Relaxed structures from a DFT study of the reaction Ti(N(CH3)2)2Cl2* → Ti(N(CH3)2)2Cl* + Cl* on Al-terminated γ-TiAl(110) precovered with 6.6 H per nm²

They can include metastable forms and reference structures, such as a clean host or a free molecule. Learned potentials proposed many of the starting structures, and made any amorphous part.

A slab (Al48H9Ti36), relaxed in rev-vdW-DF2 with the first 48 atoms held:
93
Lattice="12.1905 0 0 -4.0635 11.2331 0 0 0 25" pbc="T T F"
Al 0 1.404 6
Al 4.064 1.404 6
Al 8.127 1.404 6
Al 0 4.212 6
Al 4.064 4.212 6
Al 8.127 4.212 6
Al 0 7.021 6
Al 4.064 7.021 6
Al 8.127 7.021 6
Al 0 9.829 6
Al 4.064 9.829 6
Al 8.127 9.829 6
Ti 2.032 0 7.404
Ti 6.095 0 7.404
Ti 10.159 0 7.404
Ti 2.032 2.808 7.404
Ti 6.095 2.808 7.404
Ti 10.159 2.808 7.404
Ti -2.032 5.617 7.404
Ti 2.032 5.617 7.404
Ti 6.095 5.617 7.404
Ti -2.032 8.425 7.404
Ti 2.032 8.425 7.404
Ti 6.095 8.425 7.404
Al 0 1.404 8.808
Al 4.064 1.404 8.808
Al 8.127 1.404 8.808
Al 0 4.212 8.808
Al 4.064 4.212 8.808
Al 8.127 4.212 8.808
Al 0 7.021 8.808
Al 4.064 7.021 8.808
Al 8.127 7.021 8.808
Al 0 9.829 8.808
Al 4.064 9.829 8.808
Al 8.127 9.829 8.808
Ti 2.032 0 10.212
Ti 6.095 0 10.212
Ti 10.159 0 10.212
Ti 2.032 2.808 10.212
Ti 6.095 2.808 10.212
Ti 10.159 2.808 10.212
Ti -2.032 5.617 10.212
Ti 2.032 5.617 10.212
Ti 6.095 5.617 10.212
Ti -2.032 8.425 10.212
Ti 2.032 8.425 10.212
Ti 6.095 8.425 10.212
Al -0.031 1.396 11.598
Al 4.072 1.433 11.649
Al 8.149 1.38 11.602
Al -0.028 4.214 11.596
Al 8.157 4.209 11.596
Al -0.021 7.043 11.6
Al 4.055 6.991 11.648
Al 8.157 7.029 11.6
Al 4.059 9.787 11.618
Al 8.128 9.828 11.6
Al 0.009 9.872 11.618
Al 4.065 4.213 11.661
Ti 10.151 2.775 12.999
Ti -2.021 5.647 12.996
Ti -2.02 8.522 13.039
Ti 6.077 11.133 13.043
Ti 6.161 0.006 13.084
Ti 1.963 0.065 13.054
Ti 1.905 2.833 13.087
Ti 6.238 2.809 13.1
Ti 1.893 5.614 13.096
Ti 6.229 5.592 13.091
Ti 1.948 8.418 13.083
Ti 6.143 8.359 13.058
Al 4.067 1.481 14.296
Al 4.067 4.211 14.297
Al 4.063 6.94 14.296
Al 4.106 9.712 14.335
H 6.267 9.754 14.335
Al 8.154 9.827 14.343
H -1.936 9.909 14.336
Al -0.003 9.947 14.33
Al -0.198 1.377 14.374
H 1.642 1.429 14.36
H 6.513 1.391 14.372
Al 8.337 1.351 14.389
Al -0.242 4.214 14.388
H 1.581 4.218 14.378
H 6.551 4.206 14.381
Al 8.376 4.21 14.389
H 1.634 7.029 14.374
H 6.507 7.001 14.36
Al 8.338 7.048 14.376
Al -0.2 7.073 14.386
H 2.215 9.817 14.361
